Within GGA-PBEsol, the (10-12) surface of Hf3Ta2Ge3 (P63/mcm) is found to have a surface energy γ of 2.27 J/m².

Within r2SCAN+rVV10, the (1 1 0) face of Mg₈Al (C2/m, No. 12) is found to have a surface energy γ of 0.79 J/m².

Within r²SCAN, the (0 1 0) face of Cu₈Ga₇AlO₁₆ (C2/m, No. 12) is found to have a surface energy γ of 1.11 J/m².

Within r²SCAN, the (0 0 1) face of B₁₆As₈P₇N (I4̄, No. 82) is found to have a surface energy γ of 1.69 J/m².

The (3 2 1) face of TaMo₄Si₃ (I4/mcm, No. 140) was studied in r²SCAN, where its surface energy γ equals 2.49 J/m².

Within r²SCAN, the (10-14) surface of Ni15O16 (R-3m) is found to have a surface energy γ of 1.02 J/m².

The (0 2 1) face of Cu₈In₇SbSe₈S₈ (C2, No. 5) was studied in r²SCAN (remark: may be polar), where its surface energy γ equals 0.45 J/m².

Within r²SCAN, the (202̄1) face of Er₃Pd₂CuIn₃ (P6̄2m, No. 189) is found to have a surface energy γ of 1.24 J/m².

The (1 1 0) face of YMgFe₄ (F4̄3m, No. 216) was studied in r²SCAN, where its surface energy γ equals 1.65 J/m².

The (1 1 1) face of Ti₆Ni₇Ga₁₆ (Fm3̄m, No. 225) (spin-unpolarized) was studied in r2SCAN+rVV10, where its surface energy γ equals 1.71 J/m².

The (0001) surface of Nb2GaC MAX phase (P63/mmc) was studied in GGA-PBEsol, where its surface energy γ equals 2.42 J/m².

Within r²SCAN, the (213) surface of PdAu (I41/amd) is found to have a surface energy γ of 1.46 J/m².

Within r²SCAN, the (4 0 1̄) face of Ti₃Pd₇ (C2/m, No. 12) is found to have a surface energy γ of 2.01 J/m².

The (101̄2) face of CdHfN₂ (P3m1, No. 156) was studied in r²SCAN (remark: may be polar), where its surface energy γ equals 1.37 J/m².

The (100) surface of Tl2Cu2GeTe4 (Fmm2) was studied in r²SCAN, where its surface energy γ equals 0.20 J/m².

Within r²SCAN, the (130) surface of RuIrO4 (Cmmm) is found to have a surface energy γ of 1.96 J/m².

Within r²SCAN, the (1 1 1) face of hafnium monoboride (Cmcm, No. 63) is found to have a surface energy γ of 2.57 J/m².

The (1 1 2) face of TaCo₂B₂ (I4/mmm, No. 139) (spin-unpolarized) was studied in r²SCAN, where its surface energy γ equals 3.02 J/m².

Within r2SCAN+D4, the (0 0 1) face of Hf₃Se₂ (I4/mmm, No. 139) is found to have a surface energy γ of 0.18 J/m².

Within r²SCAN, the (1 0 1) face of beta-thallium(I) orthovanadate is found to have a surface energy γ of 0.30 J/m².

The (0 2 3) face of MgZr₂O₅ (Cmcm, No. 63) was studied in r²SCAN, where its surface energy γ equals 1.07 J/m².

The (1 0 2) face of Sr₃In₂(PO₄)₄ (P2₁/c, No. 14) was studied in r²SCAN, where its surface energy γ equals 0.91 J/m².

Within r²SCAN, the (100) surface of Mg7Pt2Au2 (Imm2) is found to have a surface energy γ of 1.10 J/m².

Within r2SCAN+rVV10, the (101) surface of La5Ge3N (I4/mcm) (remark: perhaps lowered by a distortion) is found to have a surface energy γ of 1.06 J/m².